DFT results

With PET-OMat-S (machine-learned potential), we obtain for monoclinic Pt3Pd5W4 in C2, #5 a lowest optical-branch frequency at the BZ center (negative for an imaginary mode) of 26.32 cm^-1.

With DFT-HSE06, we obtain for a two-dimensional structure of americium oxychloride (remark: doubtful) a computed band gap of 2.29 eV.

With DFT-r2SCAN, we obtain for Ta3Ni in Pm-3n a density of 15.32 g/cm³, a mean distance to the closest neighbouring atom of 2.610 Å, a unit-cell parameter a of 5.070 Å and an average nearest-neighbor distance at the 12-coordinate Ni site of 2.834 Å.

With DFT-PBEsol, we obtain for Y4Rh3Pt in P4/mmm (+3% biaxial strain in the (110) plane, other dimensions held) a N(E) within ~0.2 eV of E_F of 0.524 states/eV per atom and an average of the two in-plane principal stresses (tension taken as positive) of 7.115 GPa.

With r2SCAN+rVV10, we obtain for monoclinic Nb2NiSe6 in C2/m, #12 a computed band gap of 0.00 eV.

Calculations on tetragonal Ni2PtTa in P4/mmm, #123 with DFT-PBEsol (remark: without LO-TO splitting) yield a maximum zone-center phonon frequency (no LO-TO splitting) of 234 cm^-1.

With LMBJ, we obtain for orthorhombic ZnMg2Se2Te in Cmc21, #36 a computed direct band gap of 3.345 eV.

With DFT-PBEsol, we obtain for Ag2ZnAlTe4 in Fmm2 a computed band gap of 0.00 eV.

Calculations on fluorite-type germania with SevenNet-l3i5 (machine-learned potential) yield a ΔE_f of -1.00 eV/atom. When GeO2 (phase not stated) is measured, the formation enthalpy is -131.7 kcal/mol (298 K).

With DFT-PBEsol, we obtain for orthorhombic IrZr in Pmma, #51 a refractive index at 193 nm of 1.648 and an extinction coefficient at 193 nm of 2.603.

With PBEsol+DMFT, we obtain for tetragonal Zn2MnCdBaAs2O2 in I4mm, #107 (lattice fixed to that of BaSrMnZn2As2O2) a maximum long-time d-shell magnetic moment in the paramagnetic phase of 4.651 μ_B and a largest equal-time local magnetic moment of any d shell of 4.685 μ_B.

With SCAN+rVV10, we obtain for tetragonal Ti2CuSb3 in P-4m2, #115 (lattice fixed to that of CuTa2Sb3) a N(E) within ~0.2 eV of E_F of 0.745 states/eV per atom.

With DFT-HSE06, we obtain for cubic HgIr7 in Fm-3m, #225 (remark: doubtful: it includes the strain energy of another functional's geometry) a ΔE_f of 0.26 eV/atom.

Calculations on C15 PuNi2 in Fd-3m with DFT-HSE06 (remark: doubtful: the average over energy may be far from the value at the Fermi level itself, and can even change the other way) yield a N(E) within ~0.2 eV of E_F of 0.660 states/eV per atom.

Calculations on Ba2FeBiO6 in Fm-3m with MS-B86bl (remark: not the ground state) yield a N(E) within ~0.2 eV of E_F of 0.056 states/eV per atom, a spin polarization near E_F of 74.88 % and a maximum local spin moment of 2.721 μ_B.

With DFT-r2SCAN, we obtain for tetragonal Al4Ta2Zr in I4/mmm, #139 a N(E) within ~0.2 eV of E_F of 0.295 states/eV per atom.

Calculations on Fe2Pt3Pd7 in C2/m (+3.6% shear strain between [010] and [100]) with DFT-HSE06 yield a net magnetic moment μ of 0.90 Bohr magnetons per atom.

Calculations on AlB6P7 in R3 with vdW-DF-C09 yield a computed direct band gap of 2.224 eV.

With DFT-HSE06, we obtain for orthorhombic InAl5Rh2Y6Ge4 in Amm2, #38 a computed band gap of 0.00 eV.

With vdW-DF3-opt2, we obtain for rock salt cadmium telluride in Fm-3m, #225 (-0.75% isotropic strain within the (111) plane) a N(E) within ~0.2 eV of E_F of 0.487 states/eV per atom, a Fermi velocity averaged over the Fermi surface of 5.601 10⁵ m/s, a strain energy of 0.810 meV per atom and an average of the two in-plane principal stresses (tension taken as positive) of -0.543 GPa.

Calculations on monoclinic C4H10Cl2N6O4Zn in P21/c, #14 with DFT (LDA) yield a computed direct band gap of 4.616 eV.

With revTPSS, we obtain for orthorhombic Ti2PbBaO6 in Amm2, #38 a mean atomic volume of 12.7 A^3/atom.

Calculations on MnPtNi2 in P4/mmm with DFT-PBEsol yield a compression modulus of 215 GPa.

With DFT-r2SCAN, we obtain for In3GaAs2Sb2 in Pmm2 (+0.5% uniaxial strain along [010]) a maximum first-shell As–neighbour separation r_max of 2.675 Å and a ⟨ε_⊥⟩ of -0.136 %.

With DFT-r2SCAN, we obtain for hexagonal GaHgMn4C2 in P-6m2, #187 (ISPIN = 1) a mean atomic volume of 11.4 A^3/atom.

With DFT-PBEsol, we obtain for tetragonal Cu2Hf2GeSiSb2 in P-4m2, #115 a N(E) within ~0.2 eV of E_F of 0.214 states/eV per atom, an isotropic shear modulus μ (Hill approximation) of 51.41 GPa, a polycrystalline Young's modulus (Hill) of 134.3 GPa, a C11 of 192.6 GPa, a C12 of 92.60 GPa and a C13 of 91.84 GPa.

With DFT-PBEsol, we obtain for tetragonal In8Au in I4/mmm, #139 a N(E) within ~0.2 eV of E_F of 0.434 states/eV per atom.

With CHGNet 0.3.0 (machine-learned potential), we obtain for tetragonal BiScBa2N6 in P4/mmm, #123 (uniaxial strain ∥ [110]: +2.4%, transverse dimensions constant) a strain energy of 3.529 meV per atom and an axial stress under uniaxial loading (tensile positive) of 2.761 GPa.

With DFT-HSE06, we obtain for orthorhombic lead(II,IV) oxide in Pbam, #55 an electron effective mass of 0.47 m_0.

Calculations on orthorhombic Al4SrBaSe4Te4 in C222, #21 with GW (G0W0 from HSE06) yield a computed direct band gap of 4.025 eV and a median optical transition energy E_med of 6.808 eV.

With DFT-PBEsol, we obtain for rhombohedral Bi2CdK2Rb2 in R-3m, #166 (-1% isotropic strain within the (10-10) plane) a mean atomic volume of 47.1 A^3/atom.

Calculations on monoclinic Bi4CaSrO8 in Cm, #8 with TASK (remark: doubtful) yield a hole conductivity effective mass (directional harmonic mean) of 2.099 m_0.